DFT results

* W3S4Se2, nanosheet, under an in-plane biaxial strain of +1.2%: DFT (r2SCAN) directionally averaged hole effective mass (harmonic mean) 1.931 mₑ, total energy per atom referenced to zero strain 4.544 meV/atom, average in-plane stress σ_2D (+ tensile, − compressive) 2.046 N/m
* Y2Sc4InN7 in R3m, +1% biaxial strain in the (11-20) plane: DFT (PBE) directionally averaged hole effective mass (harmonic mean) 0.418 mₑ, total energy per atom referenced to zero strain 3.003 meV/atom, avg. in-plane stress (+ = tension) 3.825 GPa
* AlB5N6 in Amm2: rev-vdW-DF2 (remark: doubtful) directionally averaged hole effective mass (harmonic mean) 1.141 mₑ
* MoWSe4, nanosheet: WC directionally averaged hole effective mass (harmonic mean) 0.539 mₑ
* BiBa2SbO6 in Fm-3m, (001) plane strained biaxially by +2.4%, remaining dimensions unchanged: DFT (r2SCAN) directionally averaged hole effective mass (harmonic mean) 0.639 mₑ, total energy per atom referenced to zero strain 16.58 meV/atom, avg. in-plane stress (+ = tension) 6.914 GPa
* GeTi3O8 in Pmmm, with the lattice vectors of HfTi3O8: DFT (r2SCAN) directionally averaged hole effective mass (harmonic mean) 2.000 mₑ
* PbCP2H5I3 in Amm2: DFT (r2SCAN) directionally averaged hole effective mass (harmonic mean) 0.745 mₑ
* SnGeSe2 in Pmn2_1, +1.6% (010) biaxial strain: SCAN directionally averaged hole effective mass (harmonic mean) 0.257 mₑ
* PbZrO3 in P4mm, -1% biaxial strain in the (001) plane: DFT (PBEsol) directionally averaged hole effective mass (harmonic mean) 0.540 mₑ, total energy per atom referenced to zero strain 2.041 meV/atom, avg. in-plane stress (+ = tension) -2.068 GPa
* gray selenium (Se): rVV10 directionally averaged hole effective mass (harmonic mean) 0.296 mₑ [observed: hole mass 1.4 m_e (trigonal, density-of-states)]
* AlGa3In2N6 in Cm, (100) plane strained biaxially by +1.5%, remaining dimensions unchanged: BLYP (remark: doubtful) directionally averaged hole effective mass (harmonic mean) 0.345 mₑ
* SnCs2GeBr6 in P4/m, +2.4% (100) biaxial strain: DFT (r2SCAN) directionally averaged hole effective mass (harmonic mean) 0.067 mₑ
* Ga2B3N4P in Imm2: DFT (PBEsol) directionally averaged hole effective mass (harmonic mean) 0.379 mₑ
* Ta2LuYO8 in P2, +2.4% (010) biaxial strain: DFT (PBEsol) (remark: doubtful: two programs disagree under PBEsol) directionally averaged hole effective mass (harmonic mean) 1.608 mₑ, total energy per atom referenced to zero strain 13.62 meV/atom
* LiCaP in P-62m, -1% biaxial strain in the (0001) plane: DFT (PBEsol) directionally averaged hole effective mass (harmonic mean) 0.312 mₑ, total energy per atom referenced to zero strain 1.454 meV/atom, avg. in-plane stress (+ = tension) -1.108 GPa
* ferruccite (NaBF4), applied [010]–[001] shear of +1.2%: DFT (LDA) (remark: doubtful) directionally averaged hole effective mass (harmonic mean) 4.591 mₑ
* MgGaAlO4 in R3m, under an applied pressure of 6 GPa: DFT (r2SCAN) directionally averaged hole effective mass (harmonic mean) 1.148 mₑ
* NaBiO2 in R-3m: DFT (LDA) directionally averaged hole effective mass (harmonic mean) 2.494 mₑ
* zinc blende BSb: DFT (PBEsol) directionally averaged hole effective mass (harmonic mean) 0.206 mₑ
* HgZn3S4 in P3m1, +1.12% shear strain between [1-100] and [11-20]: DFT (PBEsol) directionally averaged hole effective mass (harmonic mean) 0.499 mₑ, total energy per atom referenced to zero strain 0.214 meV/atom, σ_shear 0.296 GPa
* NbTaLi2O6 in R-3: DFT (PBE) directionally averaged hole effective mass (harmonic mean) 1.775 mₑ
* rock salt BaSe in Fm-3m: DFT (r2SCAN) directionally averaged hole effective mass (harmonic mean) 0.528 mₑ
* Al3As2Sb in P3m1: PBE+D3(BJ) directionally averaged hole effective mass (harmonic mean) 0.235 mₑ
* MnCl2 in C2/m, applied [010]–[100] shear of +1.5%: rev-vdW-DF2 (remark: doubtful) directionally averaged hole effective mass (harmonic mean) 2.048 mₑ